Crystal & Space group & Theory & Shear modulus μ [GPa] & Young's modulus [GPa] \\
\hline
CaPb(BO3)2 & R-3 & DFT-r2SCAN & 54 & 139 \\